Simulation summary

Crystal, Symmetry, System, Functional, Remark, Result
hexagonal indium boride InB2, "P6/mmm, #191", -, WC, -, mean atomic volume 11.5 A^3/atom
trigonal Na3BiAs6Se12, "P-3, #147", -, PBEsol, -, computed bandgap energy 0.99 eV
Ca4TeSF4, Cmmm, -1.2% uniaxial strain along [010], PBEsol, -, mean atomic volume 17.6 A^3/atom
tetragonal erbium iridium silicide ErIrSi3, "I4mm, #107", uniaxial strain ε = -0.8% along [001], PBEsol, -, mean transverse normal strain 0.291 %
monoclinic silver manganese fluoride Ag3MnF7, "Cm, #8", -, PET-OMat-S (machine-learned potential), -, B0 29 GPa
orthorhombic YLu2Sc3Pd6 intermetallic, "Immm, #71", uniaxial strain ε = +0.5% along [001], PET-OMat-S (machine-learned potential), -, "strain energy Es 0.131 meV atom⁻¹; σ (uniaxial, tension positive) 0.420 GPa"
tetragonal yttrium bismuth oxide Y2BiO2, "I4/mmm, #139", P = 7.5 GPa, LDA, -, mean atomic volume 17.7 A^3/atom
Nb4Ge2BC, P312, -, PBEsol, -, DOS near EF (about ±0.4 eV) 0.410 states/eV per atom
triclinic palladium platinum nickel silicide PdPtNi2Si4, "P1, #1", "P1 site ordering, fraction of unlike pairs = 67%", PBEsol, -, ΔHf -0.63 eV atom⁻¹
monoclinic lithium manganese oxide Li7Mn5O12, "P2/m, #10", (100) plane strained biaxially by -2%, OFR2, -, magnetic moment 0.50 μB per atom
triclinic C10H10Br2CdN6O2, "P-1, #2", -, r²SCAN+D3(BJ), doubtful, me* 4.64 m_e
trigonal Pt2Cu4Al9 intermetallic, "P-3m1, #164", -, MS-PBEl, -, DOS near EF (about ±0.4 eV) 0.240 states/eV per atom
monoclinic SnTeS4, "P2/m, #10", -, LDA, doubtful: it includes the strain energy of another functional's geometry, ΔHf -0.28 eV atom⁻¹
orthorhombic palladium germanide PdGe3, "Pmmn, #59", -, PET-OMat-S (machine-learned potential), doubtful: it relaxed to a cell whose proportions differ from the given one's by over 8%, ΔHf -0.04 eV atom⁻¹
cubic UCu5 intermetallic, "F-43m, #216", -, r²SCAN-L, -, DOS near EF (about ±0.2 eV) 1.677 states/eV per atom
rhombohedral magnesium scandium nitride Mg2ScN, "R-3m, #166", keeping the Mg2InN lattice, PBEsol, -, B0 70 GPa